| Formula | Space group | Method | Remark | Formation energy [eV per atom] |
|---|---|---|---|---|
| In2NiAu3Sn3 | #156 | HSE06 | doubtful: it includes the strain energy of another functional's geometry | -0.1 |
| CrCo2Ir2ZnGa2 | #99 | HSE06 | doubtful | -0.3 |
| SrGeP2O8 | #12 | RPA@r2SCAN | - | -2.6 |
| Tl2S5 | #12 | r2SCAN | - | -0.1 |